DFT results

BiCa2O6P [Cmc2_1] by MACE-MPA-0 (machine-learned potential) → ΔE_f -2.68 eV/atom
Ir5W [Amm2] by r2SCAN meta-GGA → ΔE_f -0.16 eV/atom
CS14 [R-3m], at 0.5 gigapascals by r2SCANh → calculated band-gap energy 3.36 eV
Pd3CoPtNi7 [Pmm2], on the lattice of Fe3CoPtNi7 by r2SCAN meta-GGA → density of states N(E) averaged over approximately E_F ± 0.4 eV 1.042 states/eV per atom, spin polarization near the Fermi level -72.64 %, max. atomic spin moment m_s 2.038 μB